First-principles data

r²SCAN+rVV10 gives Sn-alloyed polar Pca2₁ ZrO2 with Sn on 6.25% of cation sites ((111) film, +2% biaxial strain, one Zr30Sn2O64 SQS, lowest-barrier unconstrained switching path found, 32 f.u.) (remark: not checked against measurements; the saddle is unconfirmed) a polarisation switching barrier of 18.9 meV per formula unit. HSE gives a nearest-neighbor Si_Hf–Y_Hf pair in baddeleyite-type hafnium oxide (charge 0, spin 1/2, about C1 symmetry, nucleus: Y with 7 O at 2.14 to 2.77 Å, part of the defect, 4.58 Å from the atom with the most spin) (remark: a lower, rearranged state exists; the isotropic part lacks core polarization) a ⁸⁹Y hyperfine A-tensor eigenvalue of smallest magnitude of -1.99 MHz, an yttrium-89 principal hyperfine coupling of intermediate magnitude of -2.04 MHz and a largest-magnitude principal value of the ⁸⁹Y hyperfine tensor of -4.25 MHz. ωB97X-D3(BJ) predicts that gaseous Nb(tBu)F4⁻ (doublet, anion of: (tert-butyl)tetrafluoroniobium) has a Hirshfeld charge q(Nb) of 0.75 e, a Hirshfeld charge of the tBu ligand of -0.35 e, a least positive Hirshfeld charge at a single F center of -0.38 e, a maximum Hirshfeld partial charge among the F atoms of -0.32 e, a Hirshfeld spin density on Nb of 0.83 and a Hirshfeld Nα − Nβ on the tert-butyl ligand of 0.04. r²SCAN on r²SCAN+rVV10 geometries gives a surface Ni atom (bonded to 4 Si, and to C and Ni of the adsorbate; 0.3 Å above the adsorbate-free surface's top heavy atom) beside intact adsorbed Ni(CO)4 on bare Pnma-NiSi(010) (shortest cell edge along b) (surface concentration Γ = 0.89 nm⁻²) (remark: the thin slab distorts; the surface is metastable, as it has a lower form; partly dissociated, with a bond stretched by over 18%; at best metastable, as a reacted form is lower) a Bader atomic charge q(Ni) in the electronic ground state of -0.29 e and a Q_Bader of Ni (final state, incl. core-hole charge) of 0.01 e. ωB97M-V/SMD//B3LYP-D4 with no outer waters and a literature proton hydration energy predicts that the deprotonation of [Sc(H2PO4)(H2O)5]²⁺ in water to give [Sc(HPO4)(H2O)5]⁺ and H⁺ (ligand, in any protonation state: phosphate) (remark: this method missed its lab check; the method's mean absolute error on like measurements is 4.1 log units) has a pKa (25 °C) of -0.6 and a standard molar Gibbs energy of reaction at 25 °C of -3.6 kJ/mol. LAK on r²SCAN geometries gives α-Ga2O3 (R-3c) with H on 1.04% of the O sites (6.5×10²⁰ cm⁻³) (periodic array of neutral dopants, at the undoped r2SCAN lattice, no spin-orbit coupling) (remark: not checked against measurements) a number of free electrons donated by each dopant atom of 1. TASK predicts that a missing O atom near the interface of noncrystalline SiO2 with the β-Ga2O3(010) surface (site with 3 Ga nearest neighbours, 5.3 Å into β-Ga2O3 from interface 1) (remark: one site in one model; a metastable level in HSE06; the same calculation in HSE06 missed its lab check) has a (+2/+1) charge transition level above the VBM of β-Ga2O3 of 2.38 eV and a (+1/0) charge transition level above the VBM of β-Ga2O3 of 1.91 eV. r²SCAN+rVV10 gives rutile-type TiO2 with 1 Sc and 1 V substituted on the Ti sublattice per 16-formula-unit cell (lowest-energy configuration found, relaxed to zero stress, space group Cm, parent rutile axes with a ≤ b) (remark: not checked against measurements; the cell is polar, so this may be a frozen ferroelectric's response; undoped rutile TiO2 comes out much too soft; includes local shifts around the defects) a formal-charge ionic polarization of 6.9 μC/cm2. harmonic transition-state theory on RPBE//rev-vdW-DF2 gives the reaction HCl* → Cl* + H* on Si-terminated TaSi2(10-12) precovered with 9.2 Cl per nm² (1.53 nm² cell) (remark: the layer has a lower arrangement that the search missed; the surface itself rearranges; the layer rearranges into a higher form than its reference, and a lower one may exist; may include a further rebuilding of the surface; the layer is metastable) a log₁₀ of the reaction probability per gas-surface collision at 300 °C, without blocking by the layer of -20.1. PBE0-D4//rev-vdW-DF2 gives solid Ti(C6H6NO)2(OtBu)2 (C6H6NO has SMILES [O-]Cc1ccccn1) (molecular crystal, space group P21/c, Z = 8 in the primitive cell) (remark: the same calculation in rev-vdW-DF2 missed its lab check on differences between like compounds) a vibrationless sublimation energy Δ_subE at 0 K of 135.4 kJ/mol, a molar enthalpy of sublimation at T = 298 K, taken as the electronic sublimation energy minus 2RT of 130.4 kJ/mol and a D4 contribution to ΔE_sub (static) of 138.3 kJ/mol. rev-vdW-DF2 gives Rh(CH2CHCH2)(CO)2 on the Si-terminated RhSi(011) surface (MnP type, axes b < a < c) with a precoverage of 7.6 I per nm² (cell cross-section 1.58 nm^2) (remark: this method missed its lab check on clean surfaces; an adsorbed state may be short-lived; it binds differently on the clean surface) a change in E_ads with respect to the pristine surface (positive = less strongly bound) of 2.24 eV. r²SCAN gives tin in No. 141 (β-Sn-type lattice, uniaxial tension in the [100] direction, transverse and shear stresses relaxed) (remark: past the peak, where the crystal may have given way) a lateral strain normal to both the tensile axis and [010] at 5% elongation of 1.5 %. PBEsol ΔSCF on HSE06 geometries gives a Hf atom (bonded to 6 O at 1.90 to 2.24 Å and 1 H at 1.94 Å; bonded to the added H; 1.6 Å into the monoclinic HfO2 from the interface) at interstitial H (charge -1; 0.4 Å into the monoclinic HfO2 from the interface) in a stack of (001)-oriented monoclinic HfO2 on amorphous SiO2 (remark: atoms' shifts narrowly missed their lab check; one small model of the interface; the frozen core made Hf's shifts 21% too large in test molecules) a ΔBE of Hf 4f (reference: mean line inside monoclinic HfO2, defect absent) of -1.03 eV, an initial-state contribution to the Hf 4f core-level shift relative to the average line inside defect-free monoclinic HfO2 of -1.09 eV and a Hf 4f core-level shift due to final-state effects, taking as reference the mean line inside the defect-free monoclinic HfO2 layer of 0.06 eV. r²SCAN gives a Zn atom (bonded to 4 O; 3.93 Å from the defect) (the higher in coupling of 2 such) at an O vacancy holding one H (charge +1; as H on metal; the missing O was bonded to 1 Ga and 3 Zn; nearest metals Zn at 1.7 Å, Zn at 2.1 Å, Zn at 2.2 Å, Ga at 3.0 Å and Zn at 3.4 Å) in amorphous Ga-Zn-O with Ga:Zn = 1:5 (remark: such values missed their lab check; a learned potential made the glass) a ⁶⁷Zn quadrupolar coupling constant C_Q of 18.8 MHz and an EFG asymmetry parameter η of 0.76. r²SCAN on r²SCAN+rVV10 geometries gives one CH4 molecule in amorphous GeS2 (at one cell's lowest site, centred 2.98 Å from the nearest atom of the undisturbed glass, closest contact H to S 2.77 Å) (remark: not checked against measurements; a learned potential made the glass) a dissolution energy (referenced to the free gas, negative if favorable) of 0.13 eV. HSE predicts that Na on Cu's site next to Zn on Cu's site in Cu2O in Pn-3m (in its lowest form at each charge) (remark: the supercell may bias an open shell's anisotropy; not checked against measurements) has a lowest (most negative or least positive) strain derivative of the formation energy among defect orientations, (001) biaxial tension, q = 0 of -22 meV/%, a maximum dE_f/dε over defect orientations for biaxial tensile strain in the (001) plane, charge state 0 of -16 meV/%, a strain sensitivity of the defect formation energy under [110] uniaxial tensile stress, signed minimum over orientations (q = 0) of -15 meV/% and a highest slope of formation energy vs. tensile strain among defect orientations, uniaxial stress along [110], charge 0 of 0 meV/%.